Task: estimate the DFT-PBEsol result for Ca substituting for Mg (CaMg) in chalcopyrite magnesium silicon phosphide (1 out of 10).
Answer: calculated maximum gap around the Fermi energy 1.124 eV and calculated energy of the lowest unoccupied state relative to the highest occupied state 1.124 eV
Experiment gives undoped MgSiP2 (chalcopyrite, I-42d) a band gap of 2.03 eV.

Task: estimate the DFT-PBEsol result for the (112̄0) facet of MoCoNi (space group P3m1) (6.5 Å thick).
Answer: surface energy per unit area 2.5 J m⁻²